DFT results

With r²SCAN, we obtain for CeIrGe (Pnma) a (ρλ)_max (worst transport axis) of 24.0 ×10⁻¹⁶ Ω m² and a degree of transport spin polarisation of -57 %.